GaN(0001), with H on three in four of the top Ga atoms, surface Ga atom (bonded to H and 3 N; level with the surface's top heavy atom; one of 9 alike) by r2SCAN ΔSCF on r2SCAN+rVV10 geometries (remark: its lab check passed, but had no case like this; the slab has an unscreened polarization field) => final-state (screening) contribution to the Ga 2p3/2 binding energy shift from the substrate line 0.12 eV